First-principles data

GGA-PBE run on In2PSb (P-4m2, tetragonal) (remark: doubtful) finished: elastic stiffness coefficient c44 = 29.57 GPa, Poisson's ratio (Hill) = 0.292, theoretical Vickers hardness (H_v, empirical model) = 3.346 GPa, polycrystalline longitudinal sound velocity = 3.850 km/s, isotropic aggregate V_S = 2.087 km/s, θ_D from elastic constants = 220.2 K
GGA-PBEsol run on Zn3InAlO6 (R3m), at 3 GPa finished: volumetric strain = -1.984 %
r2SCAN meta-GGA run on Pt4SiGe3 (Pm, monoclinic) (remark: doubtful: it includes the strain energy of another functional's geometry) finished: ΔH_f = -0.52 eV/atom
DFT-LDA run on Al8Mo3 (C2/m, monoclinic), -3% uniaxial strain along [010] finished: electronic density of states near the Fermi level (within about 0.4 eV) = 0.244 states/eV per atom